compound	symmetry	theory	work function Φ [eV]
monoclinic B<sub>3</sub>W<sub>4</sub>(112) surface	No. 12	r2SCAN meta-GGA	4.62